| Formula | Symmetry | System | Functional | Remark | Result |
|---|---|---|---|---|---|
| dissociative electron ionisation of an isolated NiHBr molecule into NiH⁺, atomic bromine and 2 outgoing electrons | - | - | r²SCAN-D4//ωB97X-D3(BJ) | not checked against measurements | reaction threshold energy from thermochemistry at 0 K 11.72 eV |
| rutile (TiO<sub>2</sub>) | - | vacancy–aluminum complex (V<sub>O</sub>–Al<sub>Ti</sub>), charge 0, spin 1/2, about C1 symmetry, nucleus: O with 3 Ti at 1.86 to 2.00 Å, 2.0 Å from the atom with the most spin | r²SCAN on HSE06 geometries | the sign means little, as η is near 1 | oxygen-17 quadrupole coupling constant (QCC) 1.03 MHz |
| Hf<sub>0.5</sub>Zr<sub>0.5</sub>O<sub>2</sub>:Ti (Pca2₁, Ti on 6.25% of cation sites) | - | (111) film, biaxial strain ε = 0%, one Hf<sub>15</sub>Zr<sub>15</sub>Ti<sub>2</sub>O<sub>64</sub> quasirandom cell, lowest-lying unconstrained +P to −P path found, 32 f.u. | LDA | not checked against measurements | energy barrier for polarization reversal 47.7 meV per formula unit |
| α-cristobalite SiO2(101) with 4.9 single silanols per nm² | - | reaction O-Sn(NMe2)3* + H2O + H2O → O-Sn(NMe2)2(OH)* + HNMe2 + H2O (co-reactant's ligand exchange; following O-H* + Sn(NMe2)4 → O-Sn(NMe2)3* + HNMe2; the grafted Sn is bonded to one O of the surface), 1.63 nm² cell | r²SCAN+rVV10 | - | Bader charge on the reacting Sn atom in the transition state 2.28 e; Bader charge on the reacting N atom in the transition state -1.19 e |
| zinc blende Si<sub>0.5</sub>Ge<sub>0.5</sub> | F-43m, cubic | manganese at the silicon position (Mn<sub>Si</sub>), alloy with ordered site occupancy, spin-only moment 2 μ_B at charge state +1, 3 μ_B at charge state 0 | HISS | may be a broken-symmetry spin state; this method missed its lab check | (+1/0) charge transition level above the VBM 0.19 eV; (+1/0) charge transition level below the CBM 1.16 eV |
| a 5-layer stack of GaS in AbbA CaaC AbbA CaaC AbbA stacking | - | sites lettered from the bottom, anions in capitals | HSE06 on r²SCAN+rVV10 geometries | not checked against measurements | conduction band minimum at M relative to the top vacuum level -3.707 eV; layer-projected weight of the conduction band minimum (CBM) on layer 1 from the bottom 3 %; layer-projected weight of the conduction band minimum (CBM) on layer 2 from the bottom 22 %; layer-projected weight of the conduction band minimum (CBM) on layer 3 from the bottom 49 %; layer-projected weight of the conduction band minimum (CBM) on layer 4 from the bottom 22 %; layer-projected weight of the conduction band minimum (CBM) on layer 5 from the bottom 3 % |
| the second transition state in the aqueous oxidation of the Si-Si bond of SiH2(OH)-Si(GeH3)3 (a cluster model of SiGe) by H2O2 | - | 3 further explicit waters, etchant at 1 mol/L, multistep oxidation; at this point: 2 H transfers | B3LYP-D4/C-PCM | - | Si–Si_LG distance (LG: leaving group) 2.387 Å; unsigned wavenumber of the imaginary mode 464 cm⁻¹ |
| β-Si<sub>3</sub>N<sub>4</sub> | - | platinum at the silicon position (Pt<sub>Si</sub>), most stable geometry for each charge state | DD-r²SCAN | the supercell may bias an open shell's anisotropy; not checked against measurements | strain derivative of the defect formation energy, dE_f/dε, for biaxial tension in the (001) plane, q = +1, E<sub>F</sub> at the VBM -150 meV/%; strain sensitivity of the defect formation energy under [100] uniaxial tensile stress, signed minimum over orientations (q = +1, Fermi level at VBM) -174 meV/%; maximum strain derivative of the defect formation energy over orientations, uniaxial tension along [100], charge state +1, Fermi level at the VBM 43 meV/% |
| clean (110) surface of molybdenum | - | reaction Mo(cht)(CO)3 → Mo(cht)(CO)2* + CO* (Mo(cht)(CO)3 = tricarbonyl(cycloheptatriene)molybdenum) at a full inhibitor layer of butanethiol (bound by BuSH → C4H9S* + ½ H2; 5.9 per nm²), less one molecule per cell,, surface cell area 1.54 nm² | rev-vdW-DF2//r²SCAN+rVV10 | not checked against measurements; a spectator ligand has slipped on or left its metal; other bonds change too; the inhibitors move aside, over an unknown barrier | ΔE<sub>r</sub> for forming the adsorbed products from the non-interacting reactants -0.10 eV |
| corundum (Al<sub>2</sub>O<sub>3</sub>) | - | gallium at the aluminum position (Ga<sub>Al</sub>), charge 0, atom: Al with 6 O at 1.85 to 1.97 Å, 3.5 Å from the defect | r2SCAN | - | ground-state partial charge on aluminum from Bader analysis 2.52 e; Δq<sub>Bader</sub>(Al) relative to the pristine bulk 0.00 e |
| amorphous Ta2O5 | - | one N2 molecule, at one cell's bottleneck, centred 2.17 Å from the nearest atom of the undisturbed glass, closest contact N to O 2.43 Å | PBE0-D3(BJ) on r²SCAN+rVV10 geometries | not checked against measurements; a learned potential made the glass; what the saddle joins is unconfirmed; the top is approximate, as no saddle converged | overall permeation barrier along the optimal minimum-energy path (MEP) through the glass, referenced to the isolated gas species 2.90 eV; diffusion barrier (highest point on the lowest-barrier path through the glass, relative to the lowest-energy site) 2.56 eV |
| surface decomposition of CH<sub>3</sub>CHCH* to CH<sub>3</sub>CCH* + H* on the Al termination of RuAl(100) | - | - | r²SCAN+rVV10//rev-vdW-DF2 | the same calculation in rev-vdW-DF2 missed its lab check | activation energy from the adsorbed reactant 1.11 eV |